First-principles data

When Ru3Ga(0001) (space group No. 194) (4.3 Å film) is calculated with DFT (PBEsol), the density of states within about 0.2 eV of the Fermi level is 1.140 states/eV per atom.
When a (10-10) film of AuCuSb2 (about 11 Å thick, with Ag for the outermost Sb) is calculated with DFT (PBEsol) (remark: doubtful), the density of states within about 0.2 eV of the Fermi level is 0.361 states/eV per atom.
When Ti3CN2(001) (space group No. 71) (18.0 Å film) is calculated with DFT (PBEsol), the density of states within about 0.2 eV of the Fermi level is 0.363 states/eV per atom.
When CoAg(10-10) (space group No. 166) (4.7 Å film) is calculated with DFT-LDA, the density of states within about 0.2 eV of the Fermi level is 1.536 states/eV per atom, the spin polarisation near the Fermi level is -79.58 % and the largest spin moment on one atom is 1.893 μB.